HSE06 run on HgCd₄S₄Te (space group Imm2), (001) plane strained biaxially by +2% finished: V/N = 27.6 A^3/atom
SOGGA11 run on Al₃In₄Sb₇ (space group R3m) finished: V/N = 32.9 A^3/atom